Computed values

Compound & Space group & System & Functional & Result & experiment \\
\hline
Tm5ZrMnCo9Si2 & R3m & - & r2SCAN meta-GGA & bulk modulus K 122 GPa & - \\
VCaO$_2$ & R$\bar{3}$m, No. 166 & - & r2SCAN+U & magnetization M 0.0 μB/atom & - \\
monoclinic Bi2IrO7 & C2/m, monoclinic & - & r2SCAN+rVV10 & ρ 8.89 g/cm3; energy above the lowest-energy combination of other phases 29 meV atom⁻¹; cohesion energy 4.26 eV/atom; Fermi-level density of states 0.16 per eV per atom & - \\
Cr$_2$CN & C2/m, No. 12 & - & r2SCAN meta-GGA & highest magnetic moment on any atom 2.07 Bohr magnetons; J$_s$ 0.00 T; modulus of the electron spin polarization P(E$_F$) 0.00 %; E(lowest non-FM order) − E(FM) -75.7 meV per magnetic atom & - \\
chalcopyrite MgGeAs$_2$ & - & - & rev-vdW-DF2 & computed lowest direct bandgap 0.58 eV & - \\
SnInNaO$_4$ & P4$_1$22, No. 91 & - & HSE06 hybrid DFT & magnetization M 0.0 μB/atom & - \\
LiFeSO$_4$F & P$\bar{1}$, No. 2 & - & r2SCAN+U & bulk modulus K 78 GPa & - \\
HBO2 & P212121 & - & r2SCAN+rVV10 & ΔH$_f$ -2.0 eV/atom & HBO2 (phase not stated): formation enthalpy -794.25 kJ/mol (298.15 K) \\
Sn$_3$InSb & Imma, No. 74 & (101)-oriented surface & r2SCAN+rVV10 & specific surface energy 0.6 J/m2 & - \\
Ti6Pt2CN & R-3 & - & the RPA on formation and cohesion (on r2SCAN's orbitals) & RPA cohesive energy 6.11 eV/atom & - \\
Zr2Mn3Ge & P63/mmc & (10-10) surface & r2SCAN meta-GGA & work function Φ 3.8 eV & - \\
NaNi3O6 & C2/m & - & r2SCAN+U+rVV10 & computed band gap 0.8 eV & - \\
Ag$_2$LaBa$_2$ & R$\bar{3}$, No. 148 & - & r2SCAN meta-GGA & volume 37 Å³/atom & - \\
TaTi$_2$GaO$_8$ & Pc, No. 7 & - & r2SCANh & computed lowest direct bandgap 4.38 eV; computed E$_g$^SOC 4.37 eV; ρ 6.34 g/cm3; energy above the lowest-energy combination of other phases 9 meV atom⁻¹ & - \\
fluorite-type HgF$_2$ & - & - & the relaxation of a second structure type (r2SCAN) & electronic energy gap (DFT, rutile-type structure) 1.66 eV & - \\
TiRuS3 & P-31c & - & r2SCAN+rVV10 & computed lowest direct bandgap 0.57 eV & - \\